| Compound | Method | Result |
|---|---|---|
| La(111) coating on V-terminated V₂AlC(0001) (211 MAX structure) | r²SCAN+rVV10 | separation between the metal and substrate slabs 2.64 Å |
| SrTiO₃(110) [Pm3̄m] deposited on GdTaO₄(001) [P2/c] | r²SCAN+rVV10 | work per unit area to separate the interface into two free surfaces 1.67 J m-2; shortest film–substrate distance 2.06 Å; interface dipole -0.45 eV |